Computed values

antipolar Pbca phase of ZrO2 with 6.25% Ti substitution on the cation sublattice, ε_xx = ε_yy = +1% referred to the polar phase's (111) plane, this phase's own lowest-energy orientation, one SQS realization, Zr30Ti2O64
functional: HSE06 on r²SCAN+rVV10 geometries
remark: not checked against measurements
energy referenced to the polar Pca21 film: 12.2 meV per formula unit

t-Hf0.5Zr0.5O2 (P42/nmc), ε_xx = ε_yy = -3% referred to the polar phase's (001) plane, this phase's own lowest-energy orientation, one SQS realization, Hf16Zr16O64
functional: r2SCAN
remark: the same calculation in r2SCAN+rVV10 missed its lab check
energy referenced to the polar Pca21 film: 20.0 meV per formula unit

P42/nmc tetragonal HfO2, Ba on 3.12% of cation sites, compensating O vacancies on 1.56% of O sites, ε_xx = ε_yy = +2% referred to the polar phase's (001) plane, this phase's own lowest-energy orientation, one SQS realization, Hf31BaO63
functional: HSE06 on r²SCAN+rVV10 geometries
remark: the same calculation in r2SCAN+rVV10 missed its lab check; the tetragonal cell is distorted, and is tetragonal only on average
energy referenced to the polar Pca21 film: 69.7 meV per formula unit

HfO2 with the antipolar Pbca structure, film constrained in plane to the (111) net of the polar phase, biaxially strained by +2%, in its own energetically favored orientation
functional: PBEsol
remark: not checked against measurements
energy referenced to the polar Pca21 film: -6.8 meV per formula unit